Computed values

Q: What does RPA, on RPBE's structures give for the (0 0 1) facet of orthorhombic scandium molybdenum boride (ScMoB<sub>2</sub>) [Amm2]?
A: The ΔE<sub>ads</sub> of CO at the RPA level is -2.46 eV.